DFT results

crystal & space group & system & method & remark & result \\
\hline
amorphous gallium zinc oxide with an atomic Ga:Zn ratio of 1:5 & - & O atom (bonded to 1 Ga and 2 Zn at 1.84 to 1.93 Å), pristine, quenched model 4 & LAK on r2SCAN geometries & such values missed their lab check; a learned potential made the glass; the sign means little, as η is near 1 & C_Q(¹⁷O) 2.26 MHz \\
amorphous indium zinc oxide with an atomic In:Zn ratio of 1:5 & - & Zn atom (with a share of the trapped electrons; neighbours O at 1.93, 1.99 and 2.00 Å; nearest metal Zn at 2.43 Å; 2.31 Å from the defect) at interstitial H (charge -1; as a hydroxyl; nearest metals Zn at 2.0 Å, Zn at 2.3 Å, Zn at 2.5 Å, Zn at 2.5 Å and Zn at 2.8 Å) & DFT (r2SCAN) & a learned potential made the glass; it may ionize in a larger cell; metals trap two of the electrons, and in HSE06 such forms are almost never as stable as charge +1 & number of s electrons gained within the atom's sphere on introducing the defect 0.06 \\
arsenic(III) selenide (As$_{2}$Se$_{3}$) & C2/m & bismuth-on-arsenic substitution (Bi$_{\mathrm{As}}$), Wyckoff position 4i, 3-fold coordinated by Se at 2.47 Å on average, Δμ$_{i}$ = 0 for all elements (elemental references) & hybrid DFT (HSE06) & not checked against measurements & defect formation energy with E$_{F}$ halfway between the VBM and CBM -0.60 eV; stable charge state q at midgap E$_{F}$ 0.00 e; E$_{form}$ at the VBM (q = 0) -0.60 eV \\
magnesium monoxide (MgO) & - & boron-on-oxygen substitution (B$_{\mathrm{O}}$) & r2SCAN with HSE06 band edges & an unsure finite-size correction; the host's gap may be too narrow; the carriers probably lie mostly on the host's atoms & transition level (5+/4+) above E$_{v}$ 1.28 eV; transition level (5+/4+) below E$_{c}$ 5.25 eV \\
aluminium nitride (AlN) & - & hydrogen interstitial next to the nitrogen self-interstitial (H$_{\mathrm{i}}$–N$_{\mathrm{i}}$), charge +1, C1 symmetry, local vibrational mode: the 3rd highest of 4, mainly a stretch of N-N & RPBE at r2SCAN's lattice & - & harmonic vibrational wavenumber 1240 cm⁻¹ \\
gallium mononitride (GaN) & P6$_{3}$mc & N knock-on, B4 (wurtzite) structure, knock-on atom with 4 bonds to Ga, 192-atom box at 0 K, knock-on direction [0.19 0.81 -1 0.17], 14° from aiming at a first neighbour, Ga atom at forward distance 1.9 Å and lateral offset 0.5 Å, one simulation with 20.6 eV initial kinetic energy & r2SCAN molecular dynamics & - & E$_{pot}$(t = 291.63 fs) − E$_{pot}$(perfect crystal) 13.16 eV; E$_{pot}$(t = 438.37 fs) − E$_{pot}$(perfect crystal) 11.29 eV \\
Ga dangling bond (backed by three N) with Zn in place of the Ga near the interface of Al2O3 on Al0.25Ga0.75N(0001) & - & d = 0.8 Å into Al$_{0.25}$Ga$_{0.75}$N, interface 1: Ga-polar Al$_{0.25}$Ga$_{0.75}$N(0001)/Al$_{2}$O$_{3}$ & DFT (r2SCAN) & one site in one model; shallow levels aren't counted & q (E$_{VBM}$ ≤ E$_{F}$ ≤ E$_{CBM}$, Al$_{0.25}$Ga$_{0.75}$N) 0.00 e \\
amorphous In-Zn oxide (In:Zn = 5:1) & - & O atom (bonded to 3 In and 1 Zn; 3.80 Å from the defect) at an O vacancy (charge +2; the missing O was bonded to 1 In and 2 Zn; nearest metals Zn at 2.0 Å, Zn at 2.1 Å, In at 2.3 Å, Zn at 3.2 Å and In at 3.6 Å) & HSE06 on r2SCAN geometries & such values missed their lab check; a learned potential made the glass & C_Q(¹⁷O) -1.76 MHz \\